Calculated properties

- amorphous In-Zn oxide (In:Zn = 1:2), In atom (with a share of the trapped electrons; neighbours O at 2.14, 2.16, 2.21 and 2.21 Å; H at 2.37 Å; nearest metal In at 3.00 Å; 2.37 Å from the defect) at an O vacancy holding one H (charge -1; as H on metal; the missing O was bonded to 2 In and 2 Zn; nearest metals Zn at 1.9 Å, Zn at 2.0 Å, In at 2.2 Å, In at 2.4 Å and Zn at 3.3 Å): DFT (r2SCAN) (remark: such values missed their lab check, which had only other elements; a learned potential made the glass; it may ionize in a larger cell; metals trap two of the electrons, and in HSE06 such forms are almost never as stable as charge +1) ¹¹⁵In NQCC (C_Q) 219 MHz, EFG asymmetry parameter η 0.13
- methylated amorphous SiO2 as a model for SiOCH, with 2.8 Si–CH3 nm⁻² and 1.4 OH nm⁻², reaction O-H* + AlHMe2 → O-AlHMe* + CH4 (AlHMe2 = hydridodimethylaluminium), in-plane cell area 1.45 nm², pressure of the gas 10 Pa: transition-state theory on r2SCAN+rVV10 (remark: this method missed its lab check on sticking probabilities; one patch of a glass that a learned potential made; the slab may have a lower form; with estimated vibrations) log10 of the net rate per site in s⁻¹ at 150 °C, for this reaction in the absence of competing ones 4.5, log10 of the net rate per site in s⁻¹ at 250 °C, for this reaction in the absence of competing ones 4.4, log10 of the net rate per site in s⁻¹ at 350 °C, for this reaction in the absence of competing ones 3.9, log10 of the net rate per site in s⁻¹ at 450 °C, for this reaction in the absence of competing ones 3.4
- amorphous In-Ga-Zn oxide (In:Ga:Zn = 1:1:4), O atom (bonded to 3 In and 1 Zn; 3.44 Å from the defect) at interstitial H (charge -1; as a hydroxyl; nearest metals In at 2.4 Å, Zn at 2.5 Å, In at 2.6 Å, Zn at 2.6 Å and Ga at 3.5 Å): DFT (r2SCAN) (remark: such values missed their lab check; a learned potential made the glass; it may ionize in a larger cell; metals trap two of the electrons, and in HSE06 such forms are almost never as stable as charge +1) C_Q (e²qQ/h) of ¹⁷O 1.87 MHz, EFG asymmetry parameter η 0.43
- bare Mo(110), GaCl3 adsorbed on a full inhibitor layer of aniline (bound by aniline → C6H6N* + ½ H2; 2.6 per nm²), 1.54 nm² cell: r2SCAN+rVV10 closest Cl···H contact, Cl of the molecule to H of an inhibitor 2.54 angstrom, closest Ga···C contact, Ga of the molecule to C of an inhibitor 2.06 angstrom, vertical distance of the precursor's Ga above the undisturbed layer's highest heavy atom 2.0 angstrom, adsorbate net charge from Bader analysis -0.31 e
- gas-phase ion-pair formation e⁻ + Se(tBu)Cl → SeCl⁻ + tBu⁺ + e⁻: ωB97M-V//ωB97X-D3(BJ) (remark: not checked against measurements) thermochemical reaction threshold ΔE(0 K) 6.73 eV
- perovskite SrTiO3:Zn (1 Zn_Sr per 8 f.u.), stress-free, space group Amm2, pseudocubic axes a ≤ b ≤ c, single domain at 0 K and fixed strain: r2SCAN+rVV10 with PBEsol's Born charges and ε∞ (remark: this method missed its lab check; the cell is polar, so this may be a frozen ferroelectric's response; omits the quantum motion that keeps real SrTiO3 non-polar) lowest principal static dielectric constant 34.2, second-largest eigenvalue of the total (electronic + ionic) dielectric tensor 60.7, largest principal static dielectric constant 180
- splitting of AlH(CH3)2* into AlH(CH3)* and CH3* on the aluminum-terminated (001) face of theta-CuAl2 after preadsorption of 21.9 copper atoms per square nanometer, lateral cell area: 1.46 nm²: harmonic transition-state theory on rev-vdW-DF2 (remark: this method missed its lab check on clean surfaces' barriers; the surface itself rearranges; a bond is so stretched that an adsorbate may be little more than its pieces; the layer rearranges into a lower form than its reference; an adsorbed state may be short-lived; the layer has a lower arrangement that the search missed; counts from the reactant's rearranged layer; the top may be too high, as its layer is in a higher form than the reactant's; the layer is metastable) log10 of the reverse rate constant in s⁻¹ at 300 °C, per site at unit coverages 12.1
- polar orthorhombic (Pca21) ZrO2 with Gd on 6.25% of the cation sites and F on 3.12% of the anion sites, stress-free, one quasi-random Zr30Gd2O62F2 cell, lowest unconstrained path found for polarization reversal in 32 formula units: DFT (r2SCAN) (remark: not checked against measurements) ΔEsw (switching barrier) 34.8 meV per formula unit
- Si-I, Au at an interstitial site, charge +1, atom: Au with 6 Si at 2.45 to 2.46 Å, part of the defect: r2SCAN ΔSCF (remark: such values missed their lab check, which had only other elements; the reference defect: the ground state's spin is unsure; one k-point can split like atoms by about 0.3 eV; the frozen core may make Au's shifts too large; less sure, as charge may have moved towards the hole) Au 4f core-level shift with respect to Au_Si in the -1 charge state 1.54 eV, final-state relaxation contribution to the Au 4f BE shift (reference: Au on the Si sublattice at charge -1) 0.30 eV
- the gas-phase reaction MoF5(NMe2) → MoF5 + NMe2: PBE0-D3(BJ) length of the Mo-N bond to the dissociating ligand before dissociation 1.912 angstrom, summed Wiberg-Mayer bond order to the departing ligand 1.12, relaxed stretching force constant of the bond being broken 390 N/m, QTAIM charge of the leaving ligand in the reactant -0.10 e, De to unrelaxed fragments 302 kJ mol⁻¹
- initially bare bixbyite In2O3(111), after replacing 3.4 O per nm² by S, reaction O(surface) + H2S(g) → S(surface) + H2O(g), A = 1.78 nm² per surface cell: HSE06//r2SCAN+rVV10 (remark: not checked against measurements) ΔEr averaged over coverage from 0 to this value -1.30 eV, mean reaction energy between 1.7 nm⁻² and this coverage -1.19 eV
- bare Cu(111), reaction Ru(tmm)(CO)3 → Ru(tmm)(CO)2* + CO* (Ru(tmm)(CO)3 = tricarbonyl(trimethylenemethane)ruthenium) at a full inhibitor layer of pyridine (bound by pyridine → C5H4N* + ½ H2; 4.7 per nm²), less one molecule per cell,, 1.48 nm² cell: rev-vdW-DF2//r2SCAN+rVV10 (remark: not checked against measurements; the inhibitors move aside, over an unknown barrier) reaction energy from the separated reactants to the adsorbed products 1.34 eV
- θ-Al2O3 (No. 12), Si replacing Al, most stable geometry for each charge state: DFT (r2SCAN) (remark: not checked against measurements) V_rel (q = +1, EF = VBM) -1.8 Å^3, relaxation volume in charge state +1 with the Fermi level at the conduction band minimum 5.4 Å^3, slope of defect formation energy vs. (001) biaxial tensile strain, charge state +1, Fermi level at VBM 20 meV/%, dE_f/dε (uniaxial stress ∥ [100], tensile ε > 0, q = +1, EF = E_VBM) -6 meV/%
- gas-phase reaction Si(CH3)3(NHSi(CH3)3) + SiH3NHSiH3 → Si(CH3)3(N(SiH3)2) + Si(CH3)3(NH2), second reactant: a molecular model of an imide bridge; surface modeled: silicon nitride: transition-state theory with Eckart tunneling on PW6B95-D3(BJ)//ωB97X-D3(BJ) (remark: not checked against measurements) common logarithm of the high-pressure limiting rate coefficient in cm³ molecule⁻¹ s⁻¹ at 100 °C -36.1, common logarithm of the high-pressure limiting rate coefficient in cm³ molecule⁻¹ s⁻¹ at 200 °C -32.1, common logarithm of the high-pressure limiting rate coefficient in cm³ molecule⁻¹ s⁻¹ at 300 °C -29.5, common logarithm of the high-pressure limiting rate coefficient in cm³ molecule⁻¹ s⁻¹ at 400 °C -27.6
- TaAs (No. 109), freestanding 1.76 nm thick membrane with (001) surface orientation, made, asymmetric slab of 12 atomic layers, Ta-terminated top surface: RPBE on rescaled r2SCAN geometries Fermi-level DOS per atom 0.424 states/(eV atom)
- two-atom system of uncharged Be and Xe in free space, most stable electronic state found, E = 0 for the dissociated atoms: scalar-relativistic ωB97M-V (remark: not checked against measurements) pair interaction energy at an interatomic distance of 1.5 Å 10.95 eV, pair interaction energy at an interatomic distance of 1.6 Å 7.951 eV, pair interaction energy at an interatomic distance of 1.8 Å 4.429 eV, pair interaction energy at an interatomic distance of 2 Å 2.657 eV, pair interaction energy at an interatomic distance of 2.2 Å 1.668 eV, pair interaction energy at an interatomic distance of 2.4 Å 1.058 eV